Calculated properties

When lanthanum yttrium oxide (#11) is calculated with r²SCAN, the EFG V$_{zz}$ (La) is 17.9 ×10²¹ V/m², the asymmetry parameter η of the La EFG tensor is 0.67, the La NQCC (absolute value) is 89.1 MHz, the highest-frequency La NQR line is 18.2 MHz, the EFG V$_{zz}$ (Y) is -11.7 ×10²¹ V/m² and the asymmetry parameter η of the Y EFG tensor is 0.50.
When Cr$_{2}$WB$_{4}$ (#71) is calculated with r²SCAN, the EFG V$_{zz}$ (W) is 14.8 ×10²¹ V/m², the asymmetry parameter η of the W EFG tensor is 0.29, the EFG V$_{zz}$ (Cr) is 1.92 ×10²¹ V/m², the asymmetry parameter η of the Cr EFG tensor is 0.02, the Cr NQCC (absolute value) is 6.97 MHz and the highest-frequency Cr NQR line is 3.49 MHz.
We ran r2SCAN+U on NpTlNaF$_{6}$ (#163) and found that its EFG V$_{zz}$ (Na) is 0.25 ×10²¹ V/m², its asymmetry parameter η of the Na EFG tensor is 0.00, its Na NQCC (absolute value) is 0.634 MHz, its highest-frequency Na NQR line is 0.317 MHz, its EFG V$_{zz}$ (Tl) is -0.72 ×10²¹ V/m² and its asymmetry parameter η of the Tl EFG tensor is 0.00.
We ran r²SCAN on Al$_{3}$ZnAg$_{2}$ (#123) and found that its EFG V$_{zz}$ (Zn) is -0.89 ×10²¹ V/m², its asymmetry parameter η of the Zn EFG tensor is 0.00, its Zn NQCC (absolute value) is 2.62 MHz and its highest-frequency Zn NQR line is 0.787 MHz.
We ran r²SCAN on BiF3 (P-3c1) and found that its EFG V$_{zz}$ (Bi) is 6.86 ×10²¹ V/m², its asymmetry parameter η of the Bi EFG tensor is 0.65, its Bi NQCC (absolute value) is 70.0 MHz and its highest-frequency Bi NQR line is 11.2 MHz.
When SrLa2Ir (R-3m) is calculated with r²SCAN, the EFG V$_{zz}$ (Sr) is -1.00 ×10²¹ V/m², the asymmetry parameter η of the Sr EFG tensor is 0.00, the Sr NQCC (absolute value) is 7.34 MHz, the highest-frequency Sr NQR line is 1.22 MHz, the EFG V$_{zz}$ (La) is 1.68 ×10²¹ V/m² and the asymmetry parameter η of the La EFG tensor is 0.00.
We ran r²SCAN on CaCF (#12) and found that its EFG V$_{zz}$ (F) is -1.65 ×10²¹ V/m² and its asymmetry parameter η of the F EFG tensor is 0.36.
When Pt$_{3}$Ni$_{2}$La (#191) is calculated with r²SCAN, the EFG V$_{zz}$ (La) is 8.28 ×10²¹ V/m², the asymmetry parameter η of the La EFG tensor is 0.00, the La NQCC (absolute value) is 41.2 MHz, the highest-frequency La NQR line is 8.83 MHz, the EFG V$_{zz}$ (Ni) is 1.56 ×10²¹ V/m² and the asymmetry parameter η of the Ni EFG tensor is 0.00.
We ran r2SCAN+U+rVV10 on MnBiFrCl$_{6}$ (#149) and found that its EFG V$_{zz}$ (Fr) is -13.6 ×10²¹ V/m², its asymmetry parameter η of the Fr EFG tensor is 0.00, its EFG V$_{zz}$ (Bi) is 1.41 ×10²¹ V/m², its asymmetry parameter η of the Bi EFG tensor is 0.00, its Bi NQCC (absolute value) is 14.4 MHz and its highest-frequency Bi NQR line is 2.41 MHz.
We ran r2SCAN+U on SrNi$_{2}$P$_{2}$O$_{8}$ (#2) and found that its EFG V$_{zz}$ (Sr) is 6.87 ×10²¹ V/m², its asymmetry parameter η of the Sr EFG tensor is 0.99, its Sr NQCC (absolute value) is 50.7 MHz and its highest-frequency Sr NQR line is 7.74 MHz.
When GaNiMo (#74) is calculated with r²SCAN, the EFG V$_{zz}$ (Mo) is 2.92 ×10²¹ V/m², the asymmetry parameter η of the Mo EFG tensor is 0.03, the Mo NQCC (absolute value) is 1.55 MHz, the highest-frequency Mo NQR line is 0.466 MHz, the EFG V$_{zz}$ (Ni) is -2.57 ×10²¹ V/m² and the asymmetry parameter η of the Ni EFG tensor is 0.28.
We ran r²SCAN on Zn$_{2}$Pd$_{3}$Sc$_{2}$ (#12) and found that its EFG V$_{zz}$ (Sc) is 3.30 ×10²¹ V/m², its asymmetry parameter η of the Sc EFG tensor is 0.25, its Sc NQCC (absolute value) is 17.5 MHz, its highest-frequency Sc NQR line is 3.74 MHz, its EFG V$_{zz}$ (Zn) is -4.89 ×10²¹ V/m² and its asymmetry parameter η of the Zn EFG tensor is 0.82.
We ran r²SCAN on Li2GeSiS4 (Pmn21) and found that its EFG V$_{zz}$ (Li) is -0.07 ×10²¹ V/m², its asymmetry parameter η of the Li EFG tensor is 0.88, its Li NQCC (absolute value) is 0.068 MHz, its highest-frequency Li NQR line is 0.038 MHz, its EFG V$_{zz}$ (Ge) is -9.41 ×10²¹ V/m² and its asymmetry parameter η of the Ge EFG tensor is 0.65.
We ran r²SCAN on Tl$_{2}$U$_{3}$O$_{14}$Te$_{2}$ (#2) and found that its EFG V$_{zz}$ (Tl) is 3.36 ×10²¹ V/m², its asymmetry parameter η of the Tl EFG tensor is 0.87, its EFG V$_{zz}$ (Te) is -49.5 ×10²¹ V/m² and its asymmetry parameter η of the Te EFG tensor is 0.24.
We ran r²SCAN on barium disilicide (#191) and found that its EFG V$_{zz}$ (Ba) is -3.86 ×10²¹ V/m², its asymmetry parameter η of the Ba EFG tensor is 0.00, its Ba NQCC (absolute value) is 22.0 MHz, its highest-frequency Ba NQR line is 11.0 MHz, its EFG V$_{zz}$ (Si) is -3.40 ×10²¹ V/m² and its asymmetry parameter η of the Si EFG tensor is 0.00.
We ran r²SCAN on Ga$_{4}$CuIr$_{3}$ (#139) and found that its EFG V$_{zz}$ (Cu) is 4.15 ×10²¹ V/m², its asymmetry parameter η of the Cu EFG tensor is 0.00, its Cu NQCC (absolute value) is 22.1 MHz, its highest-frequency Cu NQR line is 11.0 MHz, its EFG V$_{zz}$ (Ga) is 6.57 ×10²¹ V/m² and its asymmetry parameter η of the Ga EFG tensor is 0.21.
We ran r2SCAN+rVV10 on GaIn$_{2}$BiS$_{6}$ (#11) and found that its EFG V$_{zz}$ (Bi) is -22.7 ×10²¹ V/m², its asymmetry parameter η of the Bi EFG tensor is 0.75, its Bi NQCC (absolute value) is 232 MHz, its highest-frequency Bi NQR line is 36.8 MHz, its EFG V$_{zz}$ (Ga) is 3.64 ×10²¹ V/m² and its asymmetry parameter η of the Ga EFG tensor is 0.73.
When SnAu$_{6}$Sb$_{2}$ (#43) is calculated with r²SCAN, the EFG V$_{zz}$ (Sn) is 22.4 ×10²¹ V/m², the asymmetry parameter η of the Sn EFG tensor is 0.57, the EFG V$_{zz}$ (Sb) is 7.46 ×10²¹ V/m², the asymmetry parameter η of the Sb EFG tensor is 0.54, the Sb NQCC (absolute value) is 97.9 MHz and the highest-frequency Sb NQR line is 27.9 MHz.
We ran r²SCAN on ZnPdTi (#164) and found that its EFG V$_{zz}$ (Ti) is 1.40 ×10²¹ V/m², its asymmetry parameter η of the Ti EFG tensor is 0.00, its Ti NQCC (absolute value) is 8.38 MHz, its highest-frequency Ti NQR line is 1.80 MHz, its EFG V$_{zz}$ (Pd) is 1.32 ×10²¹ V/m² and its asymmetry parameter η of the Pd EFG tensor is 0.00.
When C$_{20}$H$_{12}$N$_{2}$O$_{2}$ (#2) is calculated with r2SCAN+rVV10, the EFG V$_{zz}$ (O) is -15.5 ×10²¹ V/m², the asymmetry parameter η of the O EFG tensor is 0.22, the O NQCC (absolute value) is 9.62 MHz, the highest-frequency O NQR line is 2.86 MHz, the EFG V$_{zz}$ (N) is -6.40 ×10²¹ V/m² and the asymmetry parameter η of the N EFG tensor is 0.37.
We ran r²SCAN on NbAcO$_{4}$ (#88) and found that its EFG V$_{zz}$ (O) is 1.30 ×10²¹ V/m², its asymmetry parameter η of the O EFG tensor is 0.43, its O NQCC (absolute value) is 0.804 MHz and its highest-frequency O NQR line is 0.233 MHz.
When Y$_{4}$GeBi$_{2}$Se (#10) is calculated with r2SCAN+rVV10, the EFG V$_{zz}$ (Ge) is -0.99 ×10²¹ V/m², the asymmetry parameter η of the Ge EFG tensor is 0.30, the Ge NQCC (absolute value) is 4.70 MHz, the highest-frequency Ge NQR line is 0.778 MHz, the EFG V$_{zz}$ (Se) is 2.76 ×10²¹ V/m² and the asymmetry parameter η of the Se EFG tensor is 0.96.
When InBaSb (#62) is calculated with r2SCAN+rVV10, the EFG V$_{zz}$ (Ba) is 6.96 ×10²¹ V/m², the asymmetry parameter η of the Ba EFG tensor is 0.09, the Ba NQCC (absolute value) is 39.7 MHz, the highest-frequency Ba NQR line is 19.9 MHz, the EFG V$_{zz}$ (In) is 9.90 ×10²¹ V/m² and the asymmetry parameter η of the In EFG tensor is 0.36.
We ran r2SCAN+rVV10 on AgK$_{4}$CsP$_{2}$ (#194) and found that its EFG V$_{zz}$ (P) is 2.10 ×10²¹ V/m² and its asymmetry parameter η of the P EFG tensor is 0.00.